DFT results

With DFT (r2SCAN), we obtain for InSb₃S₆ (Cmc2₁) (remark: doubtful) an electron effective mass m* of 0.67 m_e.
Calculations on the CoMn₂Cr(110) surface (P4/mmm) (4.0 Å film) with MACE-MPA-0 (machine-learned potential) yield a γ_surf of 2.0 J m⁻².
With hybrid DFT (HSE06), we obtain for Ga_Sn in a sheet of Sn₂Ti₂ZrSe₁₀ (1 in 6) a theoretical widest band gap in the vicinity of the Fermi level of 0.759 eV and a theoretical energy gap between occupied and unoccupied states of 0.000 eV.
With r²SCAN+rVV10+SOC, we obtain for Pb2CdSe3 (P-3m1) a harmonic average of the effective mass of holes over crystal directions of 0.267 m_e.
With DFT (PBEsol), we obtain for the Co₇Ti₅(101̄0) surface (P3̄m1) (4.1 Å film) a WF of 4.1 eV.
With DFT (PBEsol), we obtain for ZrHfCSi (P4/mmm) a min. optical phonon freq. at Γ (imag. as negative) of 69.02 1/cm.
Calculations on CdLiAgSiSe₄ (I4̄) with optB86b-vdW yield a heat of formation of -0.6 eV per atom.
With vdW-DF, we obtain for Lu_Nb in B-Nb₂O₅ (C2/c) (1 in 8) a net spin magnetisation per cell of 1.999 Bohr magnetons and a highest spin magnetic moment among all atomic sites of 0.719 Bohr magnetons.
With DFT (r2SCAN), we obtain for the TaTi₅(101̄0) surface (P6̄2m) (17.4 Å film) a WF of 3.2 eV.
Calculations on Ni₅Pt₂Fe₅ (C2/m) with DFT (PBEsol) yield an average distance d_avg from Pt to the 12 nearest atoms of 2.597 Å.
With DFT (PBEsol), we obtain for the CuPt₂(001) surface (Pnma) (8.1 Å film) a theoretical band gap E_g of 0.0 eV.
Calculations on Mg14AlSn (P312) with DFT (r2SCAN) yield a density of states within about 0.4 eV of the Fermi energy of 0.414 states/eV per atom.
With hybrid DFT (HSE06), we obtain for the (100) surface of Ba2O (P4/nmm) (5.1 Å film) a density of states within about 0.2 eV of the Fermi energy of 0.931 states/eV per atom.
Calculations on VTiGe (P4/nmm) with DFT-LDA yield a density of states within about 0.4 eV of the Fermi energy of 0.621 states/eV per atom.
With PET-OMat-S (machine-learned potential), we obtain for ZrMoWO8 (Cm) a B_0 of 34 GPa.
Calculations on MgBa₂B₂O₆ (R3̄m) with DFT (r2SCAN) yield a theoretical widest band gap in the vicinity of the Fermi level of 5.614 eV and a theoretical energy gap between occupied and unoccupied states of 5.614 eV.